| Compound | Case | Theory | Remark | Minimum bond distance r_min(O–La) [Å] | Largest bonded O–La distance [Å] | O–Al bond length to the adsorbate [Å] |
|---|---|---|---|---|---|---|
| hydroxylated (0001) surface of hexagonal La2O3 with 10.0 OH groups per nm² | surface O atom (bonded to 3 La, and to Al of the adsorbate; 0.7 Å below the adsorbate-free surface's top heavy atom) beside the adsorbed product of the step O-H* + AlEt3 → O-AlEt2* + C2H6, at a coverage of 0.83/nm² | r²SCAN+rVV10 | one of several forms of this termination; the surface is metastable, as it has a lower form; the product may have lower forms | 2.44 | 2.63 | 1.77 |